Calculations on a Si_Al center in AlN (charge +1, no free-carrier scattering, 1e20 defects/cm³, averaged over directions) with HSE06 (partly with r2SCAN force constants) + T-matrix and Boltzmann transport (remark: the same calculation in r2SCAN missed its lab check on dopants that give free carriers; the defect's scattering is probably a little low) yield a lattice thermal conductivity at 200 K of 590 W/(m K), a lattice thermal conductivity at 400 K of 203 W/(m K) and a lattice thermal conductivity at 600 K of 123 W/(m K). With ωB97M-V//ωB97X-D3(BJ), we obtain for the gas-phase dissociation In(SiH3) → In + SiH3 (remark: not checked against measurements) a bond dissociation energy at 0 K of 2.07 eV. With r2SCAN with HSE06 band edges, we obtain for an Ag_Si center in sinoite (Si2ON2) (remark: less sure for a partly filled d or f shell; the host's gap may be too narrow) a transition level above valence band (+1/0) of 0.58 eV, a transition level below conduction band (+1/0) of 6.04 eV, a transition level above valence band (0/-1) of 1.77 eV, a transition level below conduction band (0/-1) of 4.85 eV, a transition level above valence band (-1/-2) of 3.04 eV and a transition level below conduction band (-1/-2) of 3.57 eV. With r2SCAN, we obtain for an In atom (bonded to 6 O; 3.86 Å from the defect) at an O vacancy (charge +2; the missing O was bonded to 3 In; nearest metals In at 1.7 Å, In at 2.3 Å, In at 2.4 Å, In at 3.1 Å and In at 3.3 Å) in a-In–Ga–Zn–O with cation ratio In:Ga:Zn = 10:1:1 (remark: not checked against measurements; a learned potential made the glass; includes a lasting rearrangement of the glass; without the cell's charged background, about 0.2 eV higher per unit of positive charge; with the core hole its sign may differ) an initial-state In 1s binding-energy shift (relative to its element's mean in the defect-free film) of -0.17 eV and an initial-state In 1s binding-energy shift (relative to the same atom without the defect) of -0.19 eV.